Computed values

According to GGA-PBE, orthorhombic intermetallic LaRhZn2 (Cmcm) has a magnetization M of 0.00 Bohr magnetons per atom.